First-principles data

DFT (PBEsol) run on MnCo5Ni2 (I4/mmm, No. 139) finished: lowest zone-centre optic mode frequency (negative when imaginary) = 125.7 cm⁻¹
PET-OMAD-S (machine-learned potential) run on HfZrW2Ge2 (I4mm, No. 107), lattice parameters set to HfZrV2Ge2 values finished: lowest zone-centre optic mode frequency (negative when imaginary) = 95.72 cm⁻¹
SevenNet-0+D3(BJ) (machine-learned potential) run on InCuS2 (P3m1, No. 156) finished: lowest zone-centre optic mode frequency (negative when imaginary) = 56.09 cm⁻¹
HSE06 hybrid DFT run on Ta2WN3 (P-62c, No. 190) finished: lowest zone-centre optic mode frequency (negative when imaginary) = 114.8 cm⁻¹
PET-OMat-S (machine-learned potential) run on InGa6P5As2 (R3m, No. 160), under uniaxial strain of -1.5% in the [11-20] direction finished: lowest zone-centre optic mode frequency (negative when imaginary) = 32.55 cm⁻¹
PET-MAD-S 1.6 (machine-learned potential) run on C11b MoGe2 finished: lowest zone-centre optic mode frequency (negative when imaginary) = 182.3 cm⁻¹
PET-MAD-S 1.6 (machine-learned potential) run on VIr2Zn (P4/mmm, No. 123) finished: lowest zone-centre optic mode frequency (negative when imaginary) = 85.30 cm⁻¹
DFT (PBEsol) run on SrAuGa2Sn (Imm2, No. 44) finished: lowest zone-centre optic mode frequency (negative when imaginary) = 40.45 cm⁻¹, e-ph coupling constant = 0.430, average distance an electron travels between collisions at 300 K = 8.912 nm
PET-OMat-S (machine-learned potential) run on BaPdAgGa (R3m, No. 160) finished: lowest zone-centre optic mode frequency (negative when imaginary) = 59.56 cm⁻¹
DFT (PBEsol) run on TaWCN (Pmm2, No. 25) finished: lowest zone-centre optic mode frequency (negative when imaginary) = 172.7 cm⁻¹
DFT (PBEsol) run on CuIn3N2S2 (P-4m2, No. 115) finished: lowest zone-centre optic mode frequency (negative when imaginary) = 61.81 cm⁻¹
DFT (PBEsol) run on SrAl2O4 (Pnma, No. 62), lattice parameters set to CaAl2O4 values finished: lowest zone-centre optic mode frequency (negative when imaginary) = 116.5 cm⁻¹, ε∞ (isotropic average) = 3.664, polarization-averaged long-wavelength refractive index = 1.914 [lab value: unstrained SrAl2O4 (P21): refractive index 1.649 (at 589 nm, least principal value)]
r2SCAN meta-GGA run on Pt8NiPd (P4/m, No. 83), +1.6% isotropic strain within the (001) plane (remark: doubtful: the run may have ended in a false, metastable or unconverged electronic or spin state) finished: lowest zone-centre optic mode frequency (negative when imaginary) = -206.6 cm⁻¹
r2SCAN meta-GGA run on Al4InP3Se3 (Pmm2) finished: lowest zone-centre optic mode frequency (negative when imaginary) = 51.36 cm⁻¹, ε∞ (isotropic average) = 6.586, polarization-averaged long-wavelength refractive index = 2.566
DFT (PBEsol) run on PbTi2O5 (Pmmn, No. 59), P = 3 GPa finished: lowest zone-centre optic mode frequency (negative when imaginary) = 32.87 cm⁻¹, ε∞ (isotropic average) = 6.466, polarization-averaged long-wavelength refractive index = 2.543
PET-OMat-S (machine-learned potential) run on ferroelectric NaNO2, P = 5 GPa finished: lowest zone-centre optic mode frequency (negative when imaginary) = 157.4 cm⁻¹
r2SCAN+D3(BJ) run on 1T-TaTe2 (P-3m1, No. 164) finished: lowest zone-centre optic mode frequency (negative when imaginary) = 116.1 cm⁻¹
r2SCAN+D3(BJ) run on BiAsSe (C2/m, No. 12), P = 1 GPa (remark: doubtful) finished: lowest zone-centre optic mode frequency (negative when imaginary) = -25.70 cm⁻¹
DFT (PBEsol) run on In3AlNAs3 (Cm, No. 8) finished: lowest zone-centre optic mode frequency (negative when imaginary) = 38.08 cm⁻¹
r2SCAN meta-GGA run on Sr2IrRuFe2Sn4 (C222), on the lattice of Sr2IrRuFe2Ge4 (remark: doubtful) finished: lowest zone-centre optic mode frequency (negative when imaginary) = -60.16 cm⁻¹
SevenNet-l3i5 (machine-learned potential) run on LiBiTi2O6 (Pmm2, No. 25) finished: lowest zone-centre optic mode frequency (negative when imaginary) = 50.57 cm⁻¹
PET-OMAD-S+D3(BJ) (machine-learned potential) run on SrBi2O4 (C2/m, No. 12), +0.75% isotropic strain within the (100) plane finished: lowest zone-centre optic mode frequency (negative when imaginary) = 43.81 cm⁻¹
HSE06 hybrid DFT run on Y6InSnC2 (Fm-3m, No. 225) finished: lowest zone-centre optic mode frequency (negative when imaginary) = 63.03 cm⁻¹
r2SCAN meta-GGA run on BaAg3Si (I4mm, No. 107) finished: lowest zone-centre optic mode frequency (negative when imaginary) = 26.10 cm⁻¹